DFT results

| formula | system | theory | remark | defect-induced initial-state ΔE_B(C 1s) for one atom at a distance of 1.4 Å from the defect center [eV] | initial-state Si 2p BE shift due to the defect for the atom with the lower of 2 distinct values 1.8 Å from its center [eV] | initial-state Si 2p core-electron binding energy shift (ΔCEBE) induced by the defect on one atom lying 1.8 Å from its centre, the higher in value of 2 classes at that radius [eV] | defect-induced initial-state ΔE_B(O 1s) for one atom at a distance of 2.3 Å from the defect center [eV] | defect-induced initial-state ΔE_B(N 1s) for one atom at a distance of 2.6 Å from the defect center [eV] | defect-induced initial-state ΔE_B(N 1s) for one atom at a distance of 2.7 Å from the defect center [eV] |
|---|---|---|---|---|---|---|---|---|---|
| nitrided SiO2 layer on the basal faces of 4H-SiC | interstitial O (charge +1; spin moment 1 μB; 0.8 Å into the 4H-SiC from the interface at the C face (000-1) of 4H-SiC; nearest its centre are O at 0.0 Å, C at 1.4 Å and Si at 1.8 Å) in a stack | PBEsol on HSE06 geometries | atoms' shifts narrowly missed their lab check; one small model of the interface; a lower structure may be missing | 2.00 | 1.23 | 1.34 | 1.39 | 0.47 | 0.50 |